When monoclinic HfRuTi<sub>2</sub>N<sub>2</sub> (Pm, No. 6) is calculated with PBEsol, the DOS near E<sub>F</sub> (about ±0.2 eV) is 0.533 states/eV per atom, the G<sub>H</sub> is 104.0 GPa, the VRH Young's modulus is 270.1 GPa, the ħω_p (directional average) is 3.237 eV, the (ρλ)_avg over directions is 14.87 10⁻¹⁶ Ω m² and the Poisson's ratio (Voigt–Reuss–Hill average) is 0.298.
We ran r2SCAN on cubic MgTiIrRh (F-43m, No. 216) and found that its DOS near E<sub>F</sub> (about ±0.2 eV) is 0.103 states/eV per atom, its ħω_p (directional average) is 1.650 eV and its (ρλ)_avg over directions is 90.31 10⁻¹⁶ Ω m².
When La2SbO2 (I4/mmm) is calculated with HSE06, the DOS near E<sub>F</sub> (about ±0.2 eV) is 0.145 states/eV per atom.
When tetragonal HfRuTiSi<sub>2</sub> (I-4m2, No. 119) is calculated with PBEsol+SOC, the DOS near E<sub>F</sub> (about ±0.2 eV) is 0.563 states/eV per atom.
When Hf2NbIn (P4/mmm) is calculated with LDA, the DOS near E<sub>F</sub> (about ±0.2 eV) is 0.923 states/eV per atom.
When cubic Gd<sub>3</sub>ScO (Pm-3m, No. 221) is calculated with HISS (remark: not the ground state), the DOS near E<sub>F</sub> (about ±0.2 eV) is 0.375 states/eV per atom, the spin polarization near E<sub>F</sub> is 37.62 %, the G<sub>H</sub> is 44.18 GPa, the VRH Young's modulus is 109.8 GPa, the elastic stiffness constant C<sub>11</sub> is 108.3 GPa and the elastic stiffness constant C<sub>12</sub> is 52.50 GPa.
When hexagonal Hf<sub>4</sub>ZnO<sub>2</sub>S (P-6m2, No. 187) is calculated with r²SCAN+rVV10, the DOS near E<sub>F</sub> (about ±0.2 eV) is 0.608 states/eV per atom.
We ran r²SCAN+rVV10+SOC on orthorhombic NiB (Cmcm, No. 63) and found that its DOS near E<sub>F</sub> (about ±0.2 eV) is 0.264 states/eV per atom and its average v<sub>F</sub> is 5.055 10⁵ m/s.
We ran r²SCAN+rVV10 on RuNiCuAl3 (P4mm) and found that its DOS near E<sub>F</sub> (about ±0.2 eV) is 0.368 states/eV per atom.
When orthorhombic Cu<sub>2</sub>HgSnSe<sub>2</sub>Te<sub>2</sub> (Fmm2, No. 42) is calculated with r2SCAN, the DOS near E<sub>F</sub> (about ±0.2 eV) is 0.083 states/eV per atom.
When tetragonal Y<sub>3</sub>Zn<sub>2</sub>Al (P4/mmm, No. 123) is calculated with GAM, the DOS near E<sub>F</sub> (about ±0.2 eV) is 0.805 states/eV per atom.
When tetragonal TaAgAl (P4/nmm, No. 129) is calculated with rMS-RPBEl, the DOS near E<sub>F</sub> (about ±0.2 eV) is 0.472 states/eV per atom.
When trigonal TaReS<sub>3</sub>Te (P3m1, No. 156) is calculated with LDA (VWN), the DOS near E<sub>F</sub> (about ±0.2 eV) is 0.892 states/eV per atom and the maximum spin magnetic moment on a single atom is 0.000 μB.
When ScIrPtSn (I-4m2) is calculated with OFR2, the DOS near E<sub>F</sub> (about ±0.2 eV) is 0.251 states/eV per atom and the average v<sub>F</sub> is 3.280 10⁵ m/s.
We ran HSE06 on LaPt5Al2 (I4/mmm) and found that its DOS near E<sub>F</sub> (about ±0.2 eV) is 0.229 states/eV per atom, its G<sub>H</sub> is 49.54 GPa, its VRH Young's modulus is 135.3 GPa, its elastic stiffness constant C<sub>11</sub> is 237.6 GPa, its elastic stiffness constant C<sub>12</sub> is 137.4 GPa and its elastic stiffness constant C<sub>13</sub> is 133.4 GPa.
When tetragonal Fe<sub>4</sub>Sn<sub>3</sub> (I4/mmm, No. 139) is calculated with BLYP, the DOS near E<sub>F</sub> (about ±0.2 eV) is 0.809 states/eV per atom, the spin polarization near E<sub>F</sub> is -37.95 % and the maximum spin magnetic moment on a single atom is 2.430 μB.
When rhombohedral Ta<sub>2</sub>PtAl<sub>3</sub> (R-3m, No. 166) is calculated with r²SCAN-L, the DOS near E<sub>F</sub> (about ±0.2 eV) is 0.428 states/eV per atom.
We ran LDA on monoclinic CuAgHgSnSe<sub>2</sub>Te<sub>2</sub> (C2, No. 5) ((010) plane strained biaxially by +1.6%, remaining dimensions unchanged) and found that its DOS near E<sub>F</sub> (about ±0.2 eV) is 0.120 states/eV per atom.
We ran BEEF-vdW on orthorhombic InAu<sub>2</sub>Bi (Pmmn, No. 59) and found that its DOS near E<sub>F</sub> (about ±0.2 eV) is 0.411 states/eV per atom.
We ran rVV10 on GeAs2STe3 (R3m) (on the lattice of GeSb2STe3) and found that its DOS near E<sub>F</sub> (about ±0.2 eV) is 0.048 states/eV per atom.
We ran HSE03 on cubic ScCu<sub>4</sub>In (F-43m, No. 216) (under uniaxial strain of +2.4% in the [001] direction) and found that its DOS near E<sub>F</sub> (about ±0.2 eV) is 0.085 states/eV per atom, its strain energy E<sub>s</sub> is 3.193 meV per atom and its uniaxial stress (tension positive) is 2.958 GPa.
When trigonal MoNb<sub>4</sub>CN<sub>4</sub> (P3m1, No. 156) is calculated with PBEsol, the DOS near E<sub>F</sub> (about ±0.2 eV) is 0.232 states/eV per atom, the G<sub>H</sub> is 213.6 GPa, the VRH Young's modulus is 528.3 GPa, the elastic stiffness constant C<sub>11</sub> is 596.0 GPa, the elastic stiffness constant C<sub>12</sub> is 205.9 GPa and the elastic stiffness constant C<sub>13</sub> is 158.6 GPa.
We ran PBEsol+SOC on ScTiAg (P4/nmm) and found that its DOS near E<sub>F</sub> (about ±0.2 eV) is 1.056 states/eV per atom.
We ran LAK on tetragonal MgNbGa<sub>2</sub> (P4/mmm, No. 123) (constrained to the MgZrGa<sub>2</sub> lattice) and found that its DOS near E<sub>F</sub> (about ±0.2 eV) is 0.480 states/eV per atom and its average v<sub>F</sub> is 5.855 10⁵ m/s.
We ran PBEsol on tetragonal LuPt<sub>2</sub>Si<sub>2</sub> (I4/mmm, No. 139) (constrained to the LuCr<sub>2</sub>Si<sub>2</sub> lattice) and found that its DOS near E<sub>F</sub> (about ±0.2 eV) is 0.387 states/eV per atom.
When tetragonal Ag<sub>2</sub>CuSi (P4/mmm, No. 123) is calculated with sX-LDA, the DOS near E<sub>F</sub> (about ±0.2 eV) is 0.281 states/eV per atom and the average v<sub>F</sub> is 10.37 10⁵ m/s.
We ran PBEsol on orthorhombic Au<sub>4</sub>PdSn<sub>3</sub> (Pmm2, No. 25) and found that its DOS near E<sub>F</sub> (about ±0.2 eV) is 0.418 states/eV per atom.
We ran r2SCAN on LaMnCoP2 (I-4m2) (on the lattice of SrMnCoP2) and found that its DOS near E<sub>F</sub> (about ±0.2 eV) is 0.749 states/eV per atom.
We ran HISS on cubic HfIr<sub>3</sub> (Pm-3m, No. 221) and found that its DOS near E<sub>F</sub> (about ±0.2 eV) is 0.411 states/eV per atom and its average v<sub>F</sub> is 6.656 10⁵ m/s.
When tetragonal Sc<sub>3</sub>MgGa<sub>2</sub> (P4/mmm, No. 123) (constrained to the Sc<sub>3</sub>ZnGa<sub>2</sub> lattice) is calculated with r²SCAN+D3(BJ), the DOS near E<sub>F</sub> (about ±0.2 eV) is 0.532 states/eV per atom.
When tetragonal VNb<sub>2</sub>CN<sub>2</sub> (I4/mmm, No. 139) is calculated with GAM, the DOS near E<sub>F</sub> (about ±0.2 eV) is 0.538 states/eV per atom.
We ran optB88-vdW on tetragonal Au<sub>2</sub>AgAl (P4/mmm, No. 123) and found that its DOS near E<sub>F</sub> (about ±0.2 eV) is 0.260 states/eV per atom.